DFT results

- Ba₆La₂Al₃IrO₁₅ (space group Cmc2₁): DFT (r2SCAN) formation energy -3.06 eV/atom
- Ni8Ti7TaO24 (space group R3), double counting: following, kelvin: 600: r2SCAN+DMFT at 600 K sensitivity of the electrical resistivity to a factor-of-ten decrease in the assumed scattering rate 49 %